Simulation summary

According to rev-vdW-DF2, the formation of NO* and N* from N$_{2}$O* on the Rh(111) slab with EtCp preadsorbed at a surface density of 1.9 nm⁻² (lateral cell area: 1.57 nm²) (remark: this method missed its lab check on clean surfaces' barriers; the clean surface's cell may differ in width) has a ΔE$_{a}$,app (covered − clean), with gas-phase reference states of 0.02 eV.
According to rev-vdW-DF2, the reaction Ir(EtCp)(cod)* → Ir(cod)* + (EtCp)* on Ir(211) precovered with 5.5 H per nm² (1.82 nm² cell, cod: 1,5-cyclooctadiene) (remark: this method missed its lab check on clean surfaces' barriers; the barrier may be far too high, as the path may not begin at the reactant's lowest pose; the clean surface was searched harder than the layer; DFT didn't follow the whole path; it binds differently on the clean surface) has a ΔE$_{a}$,app (covered − clean), with gas-phase reference states of 3.32 eV.
According to rev-vdW-DF2, the formation of HCOO* and H* from HCOOH* on the Mo(110) slab with EtCp preadsorbed at a surface density of 2.3 nm⁻² (lateral cell area: 1.75 nm²) (remark: this method missed its lab check on clean surfaces' barriers; the clean surface's cell may differ in width) has a ΔE$_{a}$,app (covered − clean), with gas-phase reference states of 0.01 eV.
According to r²SCAN+rVV10//rev-vdW-DF2, HCOOH* → CHOH* + O* on Ru(0001) with 1.3 nm⁻² of preadsorbed 1,3-cyclohexadiene (1.59 nm² cell, chd: 1,3-cyclohexadiene) (remark: the same calculation in rev-vdW-DF2 missed its lab check on clean surfaces' barriers; the search may have missed a lower arrangement of the layer; the clean surface's cell may differ in width) has a ΔE$_{a}$,app (covered − clean), with gas-phase reference states of 0.20 eV.
At the r²SCAN+rVV10//rev-vdW-DF2 level, the reaction CoCp(CO)2* → Co(CO)2* + (Cp)* on Si-terminated CoSi2(111) precovered with 6.1 Co per nm² (lateral cell area: 1.49 nm²) (remark: the same calculation in rev-vdW-DF2 missed its lab check on clean surfaces' barriers; may include the slab's own magnetism; DFT didn't follow the whole path; the clean surface's value is doubtful) shows a ΔE$_{a}$,app (covered − clean), with gas-phase reference states of -1.83 eV.
According to r²SCAN+rVV10//rev-vdW-DF2, the reaction Ni(acac)2* → Ni(CH3C(O)CHC(CH2)O)(acac)* + H* on Ni/Si-terminated NiSi(111) precovered with 2.6 N(CH3)2 per nm² (1.54 nm² cell, acac: acetylacetonate) (remark: the same calculation in rev-vdW-DF2 missed its lab check on clean surfaces' barriers; a lower path, on which other bonds change too, may exist; only an estimate, as no saddle converged; it binds differently on the clean surface) has a ΔE$_{a}$,app (covered − clean), with gas-phase reference states of 2.40 eV.
According to rev-vdW-DF2, the reaction Ti(N(CH3)2)2Cl2* → Ti(N(CH3)2)Cl2* + N(CH3)2* on Si-terminated C54-TiSi2(111) precovered with 5.1 I per nm² (1.36 nm² cell) (remark: this method missed its lab check on clean surfaces' barriers; the surface itself rearranges; only an estimate, as no saddle converged; it binds differently on the clean surface) has a ΔE$_{a}$,app (covered − clean), with gas-phase reference states of 1.66 eV.
According to rev-vdW-DF2, the splitting of surface-bound AlCl3 into surface-bound AlCl2 and Cl on the Al/Sc-terminated (111) face of Al3Sc already carrying 4.3 N(CH3)2 adsorbates per square nanometer (1.16 nm² cell) (remark: this method missed its lab check on clean surfaces' barriers; the saddle has no imaginary mode on a rigid slab; the surface itself rearranges; it binds differently on the clean surface) has a ΔE$_{a}$,app (covered − clean), with gas-phase reference states of 0.75 eV.